DFT results

zincblende Si₀.₅Ge₀.₅, iron at an interstitial site (Feᵢ), an ordered alloy, charge +1, spin 3/2, about C3v symmetry, nucleus: Si with 4 Ge at 2.40 Å, 4.62 Å from the atom with the most spin, mean of 3 alike
functional: PBEsol on HSE06 geometries
remark: the isotropic part lacks core polarization
isotropic ²⁹Si hyperfine parameter A_iso: -1.98 MHz
²⁹Si dipolar hyperfine coupling T (A∥ = a_iso + 2T): -0.36 MHz

nitrogen substituting for oxygen in amorphous indium zinc oxide with In:Zn = 1:2, at an O site originally bonded to Zn at 1.92 Å, Zn at 1.99 Å, Zn at 2.08 Å, In at 2.10 Å
functional: r²SCAN
remark: a learned potential made the glass; not checked against measurements, and a related check on crystals missed; a single hole may be bound too weakly; one site in one model
transition level ε(0/+) measured down from the CBM: 0.05 eV
transition level ε(−/0) measured down from the CBM: 0.42 eV
transition level ε(0/+) measured from the VBM: 0.92 eV
transition level ε(−/0) measured from the VBM: 0.55 eV

O_i defect in amorphous In-Zn oxide, cation ratio In:Zn = 5:1, at a site where it rests at charge 0 as a peroxide ion, with O bonded to Zn at 1.98 Å, Zn at 2.05 Å, In at 2.22 Å, and O bonded to Zn at 2.01 Å, In at 2.42 Å, In at 2.44 Å, Fermi level at the conduction band minimum, against ½O2
functional: HSE06
remark: a learned potential made the glass; not checked against measurements, and a related check on crystals missed; one site in one model
formation energy in charge state 0: 0.63 eV

fluorinated m-HfO₂(1̄11) with 18.3 F/nm², reaction Hf* + F* + CH3OH(g) → Hf(OCH3)* + HF(g) at a top Hf atom (originally bonded to already come out onto the surface, 6.3 Å from its site, and has 6 F), in a rebuilt form of the surface, 1.31 nm² cell
functional: RPBE//r²SCAN+rVV10
remark: not checked against measurements; includes a rearrangement of the surface; the surface has many rebuilt forms, and lower ones may exist; the surface is metastable, as it has a lower form
reaction energy for uptake of the ligand: 1.44 eV

ZnInGaO4 (R3m, #160), potassium-on-zinc substitution
functional: HSE06
nearest-neighbour K–O distance, charge state +1: 2.33 Å
off-center distance of the K dopant, charge state +1: 1.05 Å
nearest-neighbour K–O distance, charge state 0: 2.29 Å
off-center distance of the K dopant, charge state 0: 0.11 Å
nearest-neighbour K–O distance, charge state -1: 2.29 Å
off-center distance of the K dopant, charge state -1: 0.09 Å

gas-phase reaction InH2(tBu) → InH3 + Me2C=CH2
functional: PBE0-D3(BJ)
remark: not checked against measurements
reaction enthalpy at 298 K: 76.6 kJ/mol
molar reaction entropy Δ_rS_m at 298 K and 1 bar: 135 J/(mol K)

gaseous GeMe2I2, name: diiododimethylgermane
functional: binary-encounter-Bethe (BEB) theory on Hartree-Fock orbitals with an ωB97M-V threshold
remark: not checked against measurements
σ_ion (total, electron impact, 10 eV): 0.225 Å²
σ_ion (total, electron impact, 12 eV): 1.81 Å²
σ_ion (total, electron impact, 15 eV): 4.92 Å²
σ_ion (total, electron impact, 20 eV): 9.62 Å²
σ_ion (total, electron impact, 30 eV): 15.4 Å²
σ_ion (total, electron impact, 50 eV): 19.1 Å²

gaseous Mo(MeCp)(CO)2, name: dicarbonyl(methylcyclopentadienyl)molybdenum
functional: ωB97X-D3(BJ)
q_Hirshfeld(Mo): 0.38 e
total Hirshfeld charge of the CH₃C₅H₄ fragment: -0.05 e
Hirshfeld charge on each CO ligand: -0.16 e
Hirshfeld atomic spin population of molybdenum: 0.72
Hirshfeld spin on the C₅H₄Me ligand: 0.09
Hirshfeld spin per CO: 0.09

In + Ta system (two neutral atoms in free space), lowest electronic state found, relative to the separate atoms
functional: scalar-relativistic r²SCAN
remark: not checked against measurements; lacks spin-orbit coupling, which matters here
E_int at R = 1.1 Å: 172.3 eV
E_int at R = 1.2 Å: 113.2 eV
E_int at R = 1.3 Å: 74.77 eV
E_int at R = 1.4 Å: 49.62 eV
E_int at R = 1.5 Å: 33.01 eV
E_int at R = 1.6 Å: 21.96 eV

P-for-Ni substitution at the (101) twin interface in MnP-type NiSi, one solute atom per 1.01 nm²
functional: r²SCAN
remark: not checked against measurements; the fracture surfaces are metastable
effect of solute on work of separation, per solute atom, Rice-Wang (positive = cohesion-enhancing, negative = embrittling), without solute rearrangement to other surface sites: -1.49 eV
change in ideal work of separation per area, solute remaining where cleavage leaves it: -0.24 J m-2
as-cleaved fracture-surface segregation energy relative to substitutional solute in bulk NiSi (negative = attractive): -3.46 eV

amorphous indium gallium zinc oxide with an atomic ratio of In:Ga:Zn = 1:2:1, In atom (neighbours O at 2.07, 2.19, 2.19, 2.20 and 2.21 Å; nearest metal Zn at 3.06 Å; 2.4 Å from the defect) at an O vacancy holding one H (charge 0; as H on metal; the missing O was bonded to 2 In and 1 Ga; nearest metals Zn at 1.7 Å, Ga at 1.9 Å, In at 2.4 Å, In at 2.5 Å and In at 3.8 Å)
functional: LAK on r²SCAN geometries
remark: not checked against measurements; a learned potential made the glass; it may ionize in a larger cell; the isotropic part lacks core polarization; this form is never the stable one in HSE06
¹¹⁵In isotropic hyperfine coupling constant: 84.0 MHz
principal value of A(¹¹⁵In) with the smallest magnitude: 82.0 MHz
A_mid(¹¹⁵In) (hyperfine principal value of intermediate magnitude): 82.0 MHz
¹¹⁵In hyperfine interaction along the principal axis of strongest coupling: 89.0 MHz

gaseous VO2, name: vanadium dioxide
functional: binary-encounter-Bethe (BEB) theory on Hartree-Fock orbitals with an ωB97M-V threshold
remark: not checked against measurements; its ionization threshold is unsure; Hartree-Fock's electronic state may differ from DFT's
σ_ion (total, electron impact, 10 eV): 0.0276 Å²
σ_ion (total, electron impact, 12 eV): 0.119 Å²
σ_ion (total, electron impact, 15 eV): 0.540 Å²
σ_ion (total, electron impact, 20 eV): 1.72 Å²
σ_ion (total, electron impact, 30 eV): 3.44 Å²
σ_ion (total, electron impact, 50 eV): 5.10 Å²

hydrogen at the coincidence-lattice interface of ruthenium (0001) with the nitrogen-terminated (111) face of TiN, one solute atom per 1.01 nm², matched at 16:13 surface cells, rotated by 13.9°, TiN strained by 0.3% and 0.3%
functional: PBEsol
remark: not checked against measurements; an idealized interface, with no sites tried inside the TiN
lowest segregation energy, referenced to an interstitial site in bulk Ru (negative values favour segregation): 0.04 eV

alpha-quartz silica (P3₂21), tellurium incorporated on the oxygen sublattice (TeO), net spin 2 μB at charge +2 and 1 μB at charge +1, in a metastable form at charge +1
functional: HISS
remark: such barriers missed their lab check, and real ones can be far lower
classical hole capture barrier at charge +1 from the configuration coordinate diagram: 1.01 eV
hole capture barrier from Marcus theory (initial charge state +1): 0.90 eV

Si(100)-(2×1), with one Cl on each dimer atom, etch step (*Si)SiCl3 → *SiCl + SiCl2(g) (SiCl2 leaving; once the site has reacted with 2 HCl), 1.18 nm² cell
functional: ωB97M-V//r²SCAN+rVV10 with a CCSD(T) cluster correction
remark: r2SCAN+rVV10 missed its lab check on barriers; includes the strain of a crowded layer
activation energy E_a: 1.93 eV
reverse activation energy from the adsorbed products: 0.94 eV

pentamolybdenum trisilicide(100) surface (I4/mcm), outer planes as cut: Si2/Mo2/Mo2Si2/Mo2 at depths of 0.0/0.9/1.6/2.4 Å, axes: 9.7 × 9.7 × 4.9 Å
functional: RPBE//rev-vdW-DF2
remark: not checked against measurements
WF: 4.8 eV

amorphous indium gallium zinc oxide with an atomic ratio of In:Ga:Zn = 1:1:2, O atom (bonded to 2 In and 1 Ga; 3.32 Å from the defect) at interstitial H (charge +1; as a hydroxyl; nearest metals Zn at 2.3 Å, Ga at 2.4 Å, Ga at 2.7 Å, Zn at 2.9 Å and Zn at 3.1 Å)
functional: r²SCAN
remark: such values missed their lab check; a learned potential made the glass; includes a lasting rearrangement of the glass
¹⁷O QCC (C_Q): 4.99 MHz
electric-field-gradient (EFG) asymmetry η: 0.23

β-Si3N4 (P63/m), Re on Si's site, charge -1, atom: N with 2 Si at 1.66 to 1.67 Å and 1 Re at 1.99 Å, 2.0 Å from the defect
functional: r²SCAN ΔSCF
remark: such values missed their lab check
N 1s BE shift referenced to the same crystallographic site in the pristine host: -1.58 eV
N 1s binding energy minus its site-averaged value in the defect-free lattice: -1.48 eV
initial-state term of ΔE_B(N 1s) (defective minus perfect crystal, same site): -1.26 eV
screening contribution to the N 1s binding-energy shift with respect to the corresponding site in the pristine crystal: -0.32 eV

NH₂* → NH* + H* step on an Rh(111) surface pre-dosed with 7.9 NH per nm², 1.01 nm² cell
functional: r²SCAN+rVV10//rev-vdW-DF2
remark: the same calculation in rev-vdW-DF2 missed its lab check on clean surfaces' barriers; the barrier may be too high, as the path starts above the reactants' lowest state; the slab's lower magnetic state isn't used
reverse activation barrier from the separately adsorbed products: 0.95 eV
ΔE_TS relative to the clean surface (gas-phase reference for both): 1.51 eV

F diffusion along the Σ3(112)[11̄0] symmetric tilt GB in bcc W
functional: PBEsol
remark: the same calculation in r2SCAN missed its lab check
[11̄0] diffusion activation energy, migration plus any defect formation: 1.30 eV
[111̄] diffusion activation energy, migration plus any defect formation: 1.22 eV
minimum activation energy over directions, referenced to bulk diffusion: 0.18 eV
minimum Q_gb plus segregation energy, relative to lattice diffusion: -0.84 eV

pristine Ru(0001), tetrakis(ethylmethylamido)hafnium adsorbed on a full inhibitor layer of acetylacetone (enol) (bound by Hacac → C5H7O2* + ½ H2; 2.5 per nm²), 1.57 nm² cell, gas at 10 Pa
functional: transition-state theory on r²SCAN+rVV10
remark: not checked against measurements; with estimated vibrations
log10 of the equilibrium fractional coverage of the molecular (non-dissociated) precursor state at 250 °C, ignoring its reactions: -6.4

Pca2₁ Hf₀.₅Zr₀.₅O₂ with La on 6.25% and Ta on 6.25% of the cation sites, (001) film at -2% biaxial strain, one quasi-random Hf14Zr14La2Ta2O64 cell, single domain, axis 1 the long one and 3 along the polarization as counted from fluorite
functional: r²SCAN
remark: not checked against measurements
d33,f along the film normal: -2.22 pm/V

dinickel silicide (Pnma), randomly located silicon vacancy defects (V_Si), 12.0 per 100 lattice sites, or 36% of the Si sites
functional: r²SCAN on PBEsol geometries
remark: the lattice partly rebuilt itself on relaxing; not fully relaxed
density of states at the Fermi level: 0.66 states/(eV atom)

Co(Me-amd)2 adsorbed on Co/Si-terminated CoSi(100), Me-amd: N,N'-dimethylacetamidinate
functional: rev-vdW-DF2
change in zero-point vibrational energy (ZPVE) upon adsorption: 0.13 eV
sum of net atomic Bader charges over the adsorbate: -0.97 e
adsorption-induced work function change at a coverage of one adsorbate per 1.56 nm²: -1.42 eV
upper end of the adsorbate's harmonic vibrational spectrum: 3068 cm⁻¹

amorphous indium gallium zinc oxide with an atomic ratio of In:Ga:Zn = 3:1:2, Zn atom (bonded to 5 O; 3.42 Å from the defect) at an O vacancy holding one H (charge -1; as H on metal; the missing O was bonded to 2 In and 1 Ga; nearest metals In at 2.0 Å, In at 2.3 Å, Ga at 2.4 Å, Ga at 3.0 Å and Zn at 3.5 Å)
functional: r²SCAN
remark: not checked against measurements; a learned potential made the glass; metals trap two of the electrons, and in HSE06 such forms are almost never as stable as charge +1; without the cell's charged background, about 0.2 eV higher per unit of positive charge; with the core hole its sign may differ
initial-state Zn 1s core-level binding energy shift relative to the Zn average in the defect-free film: 0.02 eV
Zn 1s binding energy shift in the initial-state approximation, relative to the same atom without the defect: -0.01 eV

single C_Mo defect on a site 2.3 Å under the stepped (321) surface of Mo, C relaxes off the site
functional: RPBE on rescaled rev-vdW-DF2 geometries
remark: the same calculation in rev-vdW-DF2 missed its lab check on pure metals; a host atom moved far off its site
substitution energy of C for Mo (C referenced to gas-phase CH₄ minus 2 H₂, Mo to solid Mo): 2.51 eV
impurity segregation energy, E(this site) − E(same site type 4.0 Å deep): -1.49 eV

hydroxylated monoclinic ZrO2(-111), with 4.5 bridging OH per nm², reaction Mo(NMe2)4 → Mo(NMe2)3* + NMe2* (with further changes of bonds; Mo(NMe2)4 = tetrakis(dimethylamido)molybdenum), 1.33 nm² cell
functional: r²SCAN+rVV10
remark: this method missed its lab check on barriers; a lower path may exist; its electronic state is in doubt
ΔE_TS (vs. separated reactants): -0.29 eV

B at the Mo/β-Si₃N₄ coincidence phase boundary, (110) plane of Mo against (0001) plane of β-Si₃N₄, one solute atom per 1.05 nm², matched at 15:2 surface cells, rotated by 19.5°, Si3N4 strained by 3.6% and 1.5%
functional: RPBE
remark: not checked against measurements; an idealized interface, with no sites tried inside the Si3N4
lowest segregation energy, referenced to an interstitial site in bulk Mo (negative values favour segregation): -1.39 eV

gas-phase reaction Sb(NMe2) → Sb + NMe2
functional: ωB97M(2)//PBE0-D3(BJ)
remark: not checked against measurements; a ground state's spin is unsure
bond-breaking enthalpy at 298 K: 189.8 kJ/mol

Ge(111), with one Cl on each top Ge atom, etch step Cl2(g) → Cl (near the surface, with no covalent bond to it) + Cl (on its neighbour Ge), with the surface's Ge-Ge parted (the first reaction of Cl2 near the Ge-Ge back bond of (*Ge)3GeCl), 1.25 nm² cell
functional: HSE06-D3(BJ)//r²SCAN+rVV10 with a ωB97M-V cluster correction
remark: not checked against measurements
E_ads before reaction (negative = bound): -0.17 eV

4H-SiC(0001), with one H on each top Si atom, etch step F2(g) → F (on the site's neighbour H) + F (on the site's own Si), with the surface's Si-H parted, which frees HF (the first reaction of F2 near the Si-C back bond of (*C)3SiH), 0.98 nm² cell
functional: r²SCAN+rVV10
remark: not checked against measurements; on the hexagonally stacked one of this polytype's two terraces
ΔE_rxn from isolated reactants to product: -7.27 eV

zirconium disilicide (Cmcm), tungsten incorporated on the zirconium sublattice (WZr)
functional: r²SCAN + defect scattering theory
remark: not checked against measurements
isotropic average of the dilute-limit defect resistivity per at.%: 51.4 μΩ cm per at.%
specific residual resistivity along the a axis (dilute limit): 34.4 μΩ cm per at.%
specific residual resistivity along the b axis (dilute limit): 94.0 μΩ cm per at.%
Δρ_0,c per at.% in the dilute limit: 25.9 μΩ cm per at.%